First-principles data

CdInAlO4 (space group R3m) was studied in PBE, where its hole mass (harmonic mean over directions) equals 2.786 m_e, its shear modulus (Hill average) equals 38.34 GPa, its Young's modulus (Hill average) equals 106.0 GPa, its elastic constant C11 equals 203.9 GPa and its elastic constant C12 equals 109.7 GPa.
Within PBE, the (11-20) surface of FePtNi (space group P3m1) (6.7 Å film) is found to have a net magnetic moment of 1.34 μB per atom.
Within PBE, In substituting for Si (next to 1 Nb, 5 Si, 1 Ta and 3 Ti) in TaNbTiSi6 (space group P2) (1 in 24) is found to have a lattice constant a of 4.799 Å, a lattice constant b of 6.648 Å, a lattice constant c of 4.817 Å, a mean distance from the doped site to its 10 nearest neighbours of 2.787 Å and a change in volume per atom of 1.875 %.
The (001) surface of Ag2Se (space group P212121) (11.5 Å film) was studied in PBE, where its work function equals 4.86 eV.
Within PBE, ZrHf5C2N4 (space group C2/m) is found to have a mean distance from N to its 6 nearest neighbours of 2.297 Å and a mean distance from C to its 6 nearest neighbours of 2.286 Å.
A (10-10) film of Pd3PtTe4 (about 7 Å thick, with Se for the outermost Te) was studied in PBEsol, where its mean distance to the nearest neighbour equals 2.660 Å, its height between the outermost atoms equals 5.320 Å and its distance from a replaced site to the nearest atom of the rest of the film equals 2.624 Å.
Within PBEsol, MgIn2TiN4 (11-20) (space group P-6m2) (t_film = 5.3 Å) is found to have an electron affinity of 4.26 eV.
NiTiCl6 (space group R3) was studied in PBE+D3(BJ) (remark: doubtful), where its mean electron effective mass equals 6.44 electron masses.
PdSeS (100) (space group Pca21) (t_film = 8.8 Å) was studied in PBEsol, where its electron affinity equals 4.68 eV.
Within r2SCAN, the (110) surface of VFe2Co (space group P4/mmm) (8.1 Å film) (remark: doubtful: it includes the strain energy of another functional's geometry) is found to have a surface energy of 2.46 J/m².
YTaMo4 (space group F-43m) was studied in PBEsol, where its volume equals 17.8 Å³ per atom.
Within PBE, ordered Sn0.25Si0.75 (11-20) (space group R3m) (slab thickness 4.1 Å, H-passivated) is found to have an ionization potential of 5.09 eV.